WC gives AlAuS$_2$ (P2/c, No. 13) a formation enthalpy of -0.71 eV per atom.

MACE-MPA-0 (machine-learned potential) predicts that Cu$_2$FeMnN$_2$Ni$_4$ (I4/mmm, No. 139) (remark: not the ground state) has a volume per atom of 10.8 Å3/atom.

HSE06 hybrid DFT predicts that Pb2MgSnTe4 (R3m) (+2% biaxial strain in the (11-20) plane) has a computed smallest valence-to-conduction band gap at the same k-point of 1.109 eV, an energy difference ΔE with respect to the unstrained lattice of 3.993 meV per atom and an average of the two in-plane principal stresses (tension taken as positive) of 0.755 GPa.

r2SCAN+D4 gives CuF$_6$LiSr (P312, No. 149) (+2.25% uniaxial strain along [1-100]) a net magnetization of 0.22 μB per atom.

DFT (PBEsol) predicts that In$_2$NTi$_6$ (Fm-3m, No. 225) has a lowest optical-branch frequency at the BZ center (negative for an imaginary mode) of 76.89 1/cm.

HSE06 hybrid DFT predicts that ordered Mg$_{0.25}$Cd$_{0.5}$Zn$_{0.25}$Se (P3m1, No. 156) has a computed smallest valence-to-conduction band gap at the same k-point of 1.905 eV.

r2SCAN+D3(BJ) gives InS$_3$Sb (Cmc2$_1$, No. 36) (+2.4% uniaxial strain along [010]) a lowest optical-branch frequency at the BZ center (negative for an imaginary mode) of 28.21 1/cm.

DFT (PBEsol) gives BiS$_3$Sc (R3c, No. 161) an effective mass of electrons of 0.70 mₑ.

DFT (PBEsol) gives CuInSb (Fmmm, No. 69) a lowest optical-branch frequency at the BZ center (negative for an imaginary mode) of 59.37 1/cm.

HSE06+D3(BJ) predicts that Se$_6$Sn$_2$Ti (C2/m, No. 12) has a formation enthalpy of -0.66 eV per atom.

r2SCAN+SOC gives PdPtTa$_2$ (Amm2, No. 38) a formation enthalpy of -0.39 eV per atom.

PET-OMAD-S (machine-learned potential) predicts that C$_2$GaSnZr$_4$ (P-6m2, No. 187) has a shear modulus (VRH average) of 78.76 GPa, a Hill-averaged Young's modulus of 194.7 GPa, an elastic stiffness c11 of 227.2 GPa, an elastic stiffness c12 of 70.98 GPa, an elastic stiffness c13 of 73.17 GPa and an elastic stiffness c33 of 216.6 GPa.

PET-MAD-S 1.6 (machine-learned potential) predicts that ordered In$_{0.5}$Al$_{0.5}$N (P3m1, No. 156) (-0.5% biaxial strain in the (11-20) plane) has a volume per atom of 12.8 Å3/atom.

MACE-MPA-0 (machine-learned potential) gives Au$_2$PdZn (P4/mmm, No. 123) an elastic stiffness c44 of 58.84 GPa, a polycrystalline Poisson's ratio ν (Hill average) of 0.411, an aggregate compressional wave velocity V$_P$ of 3.334 km s⁻¹, a polycrystalline shear wave velocity of 1.293 km s⁻¹ and an elastic Debye temperature θ$_D$ of 172.0 K.

DFT (PBEsol) predicts that AlGaNi (Amm2, No. 38) has a N(E) within ~0.2 eV of E$_F$ of 0.391 states/eV per atom.

DFT (PBEsol) predicts that In$_2$O$_3$ (P6$_3$/mmc, No. 194) (at 4 GPa) has a lowest optical-branch frequency at the BZ center (negative for an imaginary mode) of 66.91 1/cm.